r2SCAN+U+rVV10 run on CdMn2UO6 in No. 146 finished: compression modulus = 133 GPa
DFT-r2SCAN run on WCrTc2 in No. 225 finished: compression modulus = 269 GPa
r2SCAN+rVV10 run on V2SiSe5 in No. 12 finished: mean atomic volume = 22 Å^3/atom
r2SCAN+U run on KLaFe12O20 in No. 196 finished: energy gain of the lowest magnetic state found (collinear or noncollinear) over the trial's own order = 8.7 meV per magnetic atom, noncollinear stabilization energy with the crystal structure held fixed = 12.7 meV per magnetic atom, angle between moments on the nearest non-collinearly aligned neighbours = 122 deg, stabilisation energy of non-collinear magnetic order with respect to the lowest-energy collinear order = 8.7 meV per magnetic atom, stabilisation energy of non-coplanar magnetic order with respect to the lowest-energy planar or collinear order = 4.6 meV per magnetic atom, stabilization energy of the lowest collinear or noncollinear state relative to the ferromagnet = 295 meV per magnetic atom
PBEsol against the same mixture relaxed again run on Y2PtAs2 in No. 186, compare: mixture finished: PBEsol energy relative to the mixture of competing phases = 28 meV/atom
r2SCAN+U+rVV10 run on AgVNO5 in P21/m finished: E_form = -1.1 eV/atom
DFT-HSE06 run on Cu2ThO4 in No. 88 finished: mean altermagnetic spin-splitting energy calculated with the HSE06 hybrid functional = 0.055 eV
DFT-r2SCAN run on W3Pb in No. 12 finished: density ρ = 16.12 g/cm3, energy above the lowest-energy combination of other phases = 66 meV/atom, cohesive energy = 6.61 eV/atom, DOS at E_F = 0.42 per eV per atom